ωB97M-V/SMD//B3LYP-D4 gives the second transition state in the aqueous cleavage of the Zr-O bond of Zr(OH)3-OZr(OH)3 (a cluster model of ZrO2) by two HF (3 further explicit waters, etchant at 1 mol/L, its parts already together, a path on which the metal first binds the new group; at this point: Zr-F forms and 2 H transfers) a Wiberg index of the scissile Zr–O bond to the leaving group of 0.45, a central Zr atomic charge (IAO) of 1.84 e, an IAO charge on the leaving O of -0.83 e and a Wiberg index of the developing Zr···F bond of 0.04. ωB97M-V/SMD//B3LYP-D4 predicts that the first transition state for cleavage of the Zr–O bond in the ZrO₂ cluster model ZrF₃-OZr(OH)₃ by HF₂⁻ in aqueous solution (3 further explicit waters, etchant at 1 mol/L, a path on which the metal first binds the new group; at this point: Zr-F forms and H transfer) has a Wiberg index of the scissile Zr–O bond to the leaving group of 1.02, a central Zr atomic charge (IAO) of 1.87 e, an IAO charge on the leaving O of -0.84 e and a Wiberg index of the developing Zr···F bond of 0.05. ωB97M-V/SMD//B3LYP-D4 gives the fourth transition state in the aqueous cleavage of the Zr-O bond of Zr(OH)3-OZr(OH)3 (a cluster model of ZrO2) by H2O2 (keeping its O-O bond) (3 further explicit waters, etchant at 1 mol/L, a path on which the metal first binds the new group; at this point: Zr-O breaks) a Wiberg index of the scissile Zr–O bond to the leaving group of 0.04, a central Zr atomic charge (IAO) of 1.73 e and an IAO charge on the leaving O of -0.85 e. ωB97M-V/SMD//B3LYP-D4 predicts that the first transition state (TS1) along the pathway by which HF breaks the Zr–O bond of Zr(OH)₂F-OZr(OH)₃ (a cluster representing ZrO₂) in water (3 further explicit waters, etchant at 1 mol/L, a path on which the metal first binds the new group; at this point: Zr-F forms and H transfer) has a Wiberg index of the scissile Zr–O bond to the leaving group of 0.27, a central Zr atomic charge (IAO) of 1.82 e, an IAO charge on the leaving O of -0.79 e and a Wiberg index of the developing Zr···F bond of 0.15. ωB97M-V/SMD//B3LYP-D4 predicts that the first saddle point along the Zr–O bond-breaking path for Zr(OH)₂F-OZr(OH)₃ (ZrO₂ cluster model) + F⁻ in water (3 further explicit waters, etchant at 1 mol/L, a path on which the metal first binds the new group; at this point: Zr-F forms and H transfer) has a Wiberg index of the scissile Zr–O bond to the leaving group of 0.61, a central Zr atomic charge (IAO) of 1.80 e, an IAO charge on the leaving O of -0.84 e and a Wiberg index of the developing Zr···F bond of 0.07. ωB97M-V/SMD//B3LYP-D4 gives TS2 for Zr–O cleavage in Zr(OH)₂F-OZr(OH)₃ (ZrO₂ cluster model) by HF + H₃O⁺ in water (3 further explicit waters, etchant at 1 mol/L, its parts already together, a path on which the metal first binds the new group; at this point: 2 H transfers) a Wiberg index of the scissile Zr–O bond to the leaving group of 0.91, a central Zr atomic charge (IAO) of 1.90 e and an IAO charge on the leaving O of -0.84 e. ωB97M-V/SMD//B3LYP-D4 predicts that the first transition state for cleavage of the Zr–O bond in the ZrO₂ cluster model Zr(OH)₂F-OZr(OH)₃ by HF₂⁻ in aqueous solution (3 further explicit waters, etchant at 1 mol/L, a path on which the metal first binds the new group; at this point: Zr-F forms) has a Wiberg index of the scissile Zr–O bond to the leaving group of 0.54, a central Zr atomic charge (IAO) of 1.83 e, an IAO charge on the leaving O of -0.82 e and a Wiberg index of the developing Zr···F bond of 0.07. ωB97M-V/SMD//B3LYP-D4 gives the third transition state in the aqueous cleavage of the Zr-O bond of Zr(OH)2F-OZr(OH)3 (a cluster model of ZrO2) by H2O2 (keeping its O-O bond) (3 further explicit waters, etchant at 1 mol/L, a path on which the metal first binds the new group; at this point: Zr-O breaks) a Wiberg index of the scissile Zr–O bond to the leaving group of 0.04, a central Zr atomic charge (IAO) of 1.84 e and an IAO charge on the leaving O of -0.84 e. ωB97M-V/SMD//B3LYP-D4 predicts that the third intermediate in the aqueous cleavage of the Zr-O bond of Zr(OH)3-OZr(OH)3 (a cluster model of ZrO2) by two HF (3 further explicit waters, etchant at 1 mol/L, its parts already together, a path on which the metal first binds the new group; at this point: with the bond whole and a new group other than water on the metal) has a Wiberg index of the scissile Zr–O bond to the leaving group of 0.19, a central Zr atomic charge (IAO) of 1.80 e and an IAO charge on the leaving O of -0.69 e. ωB97M-V/SMD//B3LYP-D4 predicts that the third intermediate in the aqueous cleavage of the Zr-O bond of Zr(OH)3-OZr(OH)3 (a cluster model of ZrO2) by HF2⁻ with NH4⁺ (3 further explicit waters, etchant at 1 mol/L, its parts already together, a path on which the metal first binds the new group; at this point: with the bond whole and a new group other than water on the metal) has a Wiberg index of the scissile Zr–O bond to the leaving group of 0.41, a central Zr atomic charge (IAO) of 1.78 e and an IAO charge on the leaving O of -0.83 e. ωB97M-V/SMD//B3LYP-D4 predicts that Zr(OH)₃-OSi(OH)₃(aq) (dash indicates the target bond, before onset of attack) has a Wiberg index of the scissile Zr–O bond to the leaving group of 0.78, a central Zr atomic charge (IAO) of 1.87 e, an IAO charge on the leaving O of -0.96 e, a HOMO energy of -11.077 eV and an E(LUMO) (may correspond to a diffuse state) of 0.472 eV. ωB97M-V/SMD//B3LYP-D4 predicts that the first transition state in the aqueous cleavage of the Zr-O bond of Zr(OH)3-OZr(OH)3 (a cluster model of ZrO2) by H2PO4⁻ (3 further explicit waters, etchant at 1 mol/L, a path on which the metal first binds the new group; at this point: Zr-O forms) has a Wiberg index of the scissile Zr–O bond to the leaving group of 0.87, a central Zr atomic charge (IAO) of 1.76 e, an IAO charge on the leaving O of -0.83 e and a Wiberg index of the developing Zr···O bond of 0.07.